{"formula": "Co₅AgCu₂", "sg": "#6", "case": "ε_biax = +1.6% in the (100) plane", "xc": "EAM (force field)", "volume [Å3/atom]": 12}
{"formula": "Hf₂ZrSnO₈", "sg": "#12", "xc": "MACE-MPA-0 (machine-learned potential)", "volume [Å3/atom]": 11}
{"formula": "Cd4HfSnO8", "sg": "P2/m", "case": "at 7.5 GPa", "xc": "DFT-PBE", "volume [Å3/atom]": 13}
{"formula": "SbB2As3", "sg": "P-3m1", "xc": "DFT (LDA)", "volume [Å3/atom]": 17}
{"formula": "Al3GaO6", "sg": "Cm", "xc": "DFT-PBEsol", "harmonic mean of the directional hole effective masses [m₀]": 3.749}
{"formula": "SmHfSi", "sg": "I4/mmm", "case": "at 4 GPa", "xc": "MACE-MPA-0 (machine-learned potential)", "volume [Å3/atom]": 22}
{"formula": "GaAlP2", "sg": "P-4m2", "case": "-1% biaxial strain in the (001) plane", "xc": "DFT-PBE", "volume [Å3/atom]": 21}
{"formula": "HfVO4", "sg": "P21", "case": "+3% biaxial strain in the (010) plane, other dimensions held", "xc": "DFT-PBE", "DOS near EF (about ±0.4 eV) [states/eV per atom]": 0.356, "DOS spin polarization near EF [%]": 97.73, "highest spin moment of any atom [μB]": 0.758, "mean in-plane normal stress in the tension-positive convention [GPa]": 9.521}